First-principles data

We ran HSE06 hybrid DFT on the (10-10) surface of MgAu4CuAl2 (R-3m) (3.9 Å film) and found that its density of states within about 0.2 eV of the Fermi energy is 0.267 states/eV per atom.

We ran DFT (PBEsol) on the (0 1 0) surface of LiO3 (Imm2) (5.0 Å film) and found that its density of states within about 0.2 eV of the Fermi energy is 0.191 states/eV per atom.

When ZnSnSbBi (R3m) is calculated with DFT (PBEsol), the density of states within about 0.2 eV of the Fermi energy is 0.188 states/eV per atom, the Fermi velocity averaged over the Fermi surface is 5.764 10⁵ m/s, the G_Hill is 15.58 GPa, the polycrystalline Young's modulus (Hill) is 41.61 GPa, the elastic tensor component C11 is 67.50 GPa and the elastic tensor component C12 is 37.96 GPa.

When the (100) surface of NiAgCu2 (I4/mmm) (5.6 Å film) is calculated with TM (remark: doubtful), the density of states within about 0.2 eV of the Fermi energy is 0.589 states/eV per atom.

We ran HISS on a (010) film of WSi2C3 (about 14 Å thick (on the ordered crystal's own axes)) and found that its density of states within about 0.2 eV of the Fermi energy is 0.182 states/eV per atom.

We ran HSE06 hybrid DFT on the (11-20) surface of NbAu2Ag (R3m) (5.8 Å film) and found that its density of states within about 0.2 eV of the Fermi energy is 0.510 states/eV per atom.

When the (1 1 0) surface of TiAu3Zn2 (P4/mmm) (4.3 Å film) is calculated with r2SCAN meta-GGA, the density of states within about 0.2 eV of the Fermi energy is 0.505 states/eV per atom, the spin polarization near the Fermi level is 8.17 % and the largest atomic spin magnetic moment is 1.232 Bohr magnetons.

We ran HSE06 hybrid DFT on a thin film exposing the (110) face of TaNbVW (about 11 Å thick, with Mo for the outermost Nb) and found that its density of states within about 0.2 eV of the Fermi energy is 0.855 states/eV per atom.

We ran HSE06 hybrid DFT on the (0 0 1) surface of LaAuZn2 (Cmcm) (10.1 Å film) and found that its density of states within about 0.2 eV of the Fermi energy is 0.582 states/eV per atom.

We ran HSE06 hybrid DFT on the (0 0 1) surface of Ti2NiAs (P21/m) (13.1 Å film) and found that its density of states within about 0.2 eV of the Fermi energy is 0.603 states/eV per atom.

When the (1 0 0) surface of Sc2Se (Pnma) (10.8 Å film) is calculated with DFT-LDA, the density of states within about 0.2 eV of the Fermi energy is 1.095 states/eV per atom.

We ran r2SCAN meta-GGA on the (10-10) surface of Sc4Rh2CoPd (R-3m) (5.2 Å film) and found that its density of states within about 0.2 eV of the Fermi energy is 0.679 states/eV per atom.

When NiAuSnBi (P3m1) is calculated with HISS, the density of states within about 0.2 eV of the Fermi energy is 0.336 states/eV per atom and the Fermi velocity averaged over the Fermi surface is 10.33 10⁵ m/s.

We ran N12 on the (100) surface of BaCo2Ga5 (Immm) (10.1 Å film) and found that its density of states within about 0.2 eV of the Fermi energy is 0.679 states/eV per atom.

When the (1 0 0) surface of WPt4Cu3 (I4/mmm) (9.7 Å film) is calculated with HSE06 hybrid DFT, the density of states within about 0.2 eV of the Fermi energy is 0.418 states/eV per atom.

When a two-dimensional (2D) nanosheet of Hf2TaSe3Te3 (Cm) (1 layer) is calculated with r2SCAN+D3(BJ)-ATM+SOC, the density of states within about 0.2 eV of the Fermi energy is 0.383 states/eV per atom.

We ran HSE06 hybrid DFT on the (10-10) surface of MoNi5 (P-62m) (15.1 Å film) and found that its density of states within about 0.2 eV of the Fermi energy is 0.616 states/eV per atom.

When the (100) surface of SrPdNiAl5 (Imm2) (10.1 Å film) is calculated with r2SCAN+rVV10, the density of states within about 0.2 eV of the Fermi energy is 0.533 states/eV per atom.

We ran HSE06 hybrid DFT on the (0 1 0) surface of HfTaNiSi2 (C2/m) (3.8 Å film) and found that its density of states within about 0.2 eV of the Fermi energy is 0.244 states/eV per atom.

We ran rev-vdW-DF2 on HfTiS2Se2 (P2/m) and found that its density of states within about 0.2 eV of the Fermi energy is 0.153 states/eV per atom.

We ran DFT (PBEsol) on the (0 1 0) surface of RuCo5Al6 (Cmmm) (12.1 Å film) and found that its density of states within about 0.2 eV of the Fermi energy is 0.641 states/eV per atom.

When MoFePtNi (I-4m2) is calculated with HSE12s, the density of states within about 0.2 eV of the Fermi energy is 0.547 states/eV per atom, the spin polarization near the Fermi level is -17.41 % and the largest atomic spin magnetic moment is 3.520 Bohr magnetons.

When the (0 0 1) surface of NbNiB2 (Pnma) (8.1 Å film) is calculated with HSE12, the density of states within about 0.2 eV of the Fermi energy is 0.377 states/eV per atom.

We ran MGGAC on the (0 0 1) surface of PdSbF6 (Fm-3m) (8.3 Å film) and found that its density of states within about 0.2 eV of the Fermi energy is 0.620 states/eV per atom.